First-principles data

r²SCAN+SOC run on La4RuAu [C2/c], (010) surface, 12.7 Å film finished: density of states within about 0.2 eV of the Fermi energy = 1.045 states/eV per atom
DFT (r2SCAN) run on HfPdNiAl [P-6m2], (11-20) surface, 6.2 Å film finished: surface energy per unit area = 2.07 J m⁻²
DFT-PBEsol run on Cd4AsSe2I [I-42m], (100) surface, 15.6 Å film finished: surface energy per unit area = 0.38 J m⁻²
DFT-PBEsol run on (110)-oriented Fe5Pt4Pd surface [P2/m], 6.9 Å thick layer finished: density of states within about 0.2 eV of the Fermi energy = 0.944 states/eV per atom, spin polarization near the Fermi level = -57.99 %, largest local spin magnetic moment μ_spin = 3.129 Bohr magnetons
rMS-RPBEl run on CrAl12, slab model of the (001) surface, thickness: approx. 8 Å (remark: doubtful) finished: density of states within about 0.2 eV of the Fermi energy = 0.384 states/eV per atom
vdW-DF run on (101)-oriented V3Ni2 surface [I4/mmm], 9.9 Å thick layer finished: work function φ = 3.97 eV
DFT (r2SCAN) run on (010)-oriented Pt5PdGe2Si surface [Amm2], 17.1 Å thick layer finished: surface energy per unit area = 1.35 J m⁻²
DFT (r2SCAN) run on KNa2Cu3P2 [R-3m], neutral H interstitial, 32-atom cell finished: maximum host-atom displacement Δr_max = 0.086 Å
DFT-PBEsol run on Ti2Ni3Si4 [Cmce] finished: incompressibility = 191 GPa
vdW-DF2 run on BaAuSbTe3 [P21/m] (remark: doubtful: the gap is so narrow that the bands may be inverted) finished: average electron effective mass = 0.22 m_0
HSE06+D3(BJ) run on InGa3Se3S [R3m], neutral gallium vacancy (next to 1 Ga and 3 Se), simulation box of 32 atoms finished: computed maximum bandgap in the neighbourhood of the Fermi energy = 0.915 eV, computed HOMO-LUMO gap = 0.000 eV
evGW@r²SCAN run on ilmenite-type CuVO3 [R-3] finished: computed electronic band gap = 1.24 eV